DFT results

[WC] RbCl2F(1 1 0) surface (P4/mmm), 16.8 Å film: ionization energy = 5.8 eV
[PBEsol+D3(BJ)] BaAl2S4(1 0 0) surface (I422), 7.7 Å film: ionization energy = 6.2 eV